compound; symmetry; case; measured; method; remark; surface energy [J/m2]
Au2Hf; I4/mmm; (110) face; -; r2SCAN+rVV10; -; 1.50
delafossite TaCuN2; R-3m; (01-12) face; -; DFT (r2SCAN); -; 0.89
B2 ScRu; Pm-3m; (111) surface; -; DFT (PBE); -; 1.97
B2 AlOs; -; (110) face; -; DFT (PBE); -; 2.41
WP2; Cmc21; (010) face; -; r2SCAN+rVV10; -; 1.82
gamma-Ge3N4; -; (110) face; -; r2SCAN+rVV10; may be polar; 2.61
Be2BO4H; P21; (10-1) face; -; r2SCAN+rVV10; -; 0.98
hcp Pb; P63/mmc; (0001) surface; Pb (Fm-3m): mean surface energy = 0.62 J/m² (high temperature, near melting point); DFT (r2SCAN); -; 0.27
PbY3B; Pm-3m; (310) face; -; DFT (r2SCAN); -; 1.33
SnHf2N MAX phase; -; (20-23) face; -; DFT (r2SCAN); -; 1.38
Ni5S8; R-3m; (01-12) face, non-spin-polarized; -; DFT (PBE); -; 0.16
Ir3P2; P-4m2; (111) face; -; DFT (r2SCAN); -; 1.39
La3C2N2; C2/m; (10-1) face; -; r2SCAN+rVV10; -; 0.87
La3SnB; Pm-3m; (310) surface; -; r2SCAN+rVV10; -; 1.04
Ni12BaB6; R-3m; (10-11) face, non-spin-polarized; -; DFT (r2SCAN); -; 1.94
LiCuSb; F-43m; (111) surface; -; DFT (r2SCAN); -; 0.76
GaPt2; Fm-3m; (210) face; -; DFT (PBE); -; 1.23
Sc4YCO4; I4/m; (001) face; -; DFT (r2SCAN); -; 1.03
Pt3P2; Ibam; (141) face; -; DFT (r2SCAN); -; 1.01
AcS; P-6m2; (21-30) face; -; r2SCAN+rVV10; -; 0.95
InPt2La2; P4/mbm; (100) face; -; DFT (r2SCAN); -; 1.04
NbRh5; R-3m; (0001) surface; -; DFT (PBE); -; 2.01
AuYTe; F-43m; (331) face; -; r2SCAN+rVV10; -; 0.56
SnMgCl6; R-3; (01-12) face; -; r2SCAN+rVV10; -; 0.26
Ta4MgLiO12; Cmmm; (110) face; -; DFT (r2SCAN); -; 0.90
NiReZr2; Fm-3m; (311) face; -; r2SCAN+rVV10; -; 2.59
GaRuAc2; Amm2; (001) face; -; r2SCAN+rVV10; -; 0.69
Ac2O2Te; I4/mmm; (001) face; -; r2SCAN+rVV10; -; 0.86
perovskite MgKF3; -; (210) face; -; DFT (r2SCAN); -; 0.88
RhLaGe; Pnma; (001) face; -; DFT (r2SCAN); -; 0.75
ThS2; Fm-3m; (331) surface; -; r2SCAN+rVV10; -; 0.79
Cd3Zr; Pm-3m; (111) face; -; DFT (PBE); -; 1.01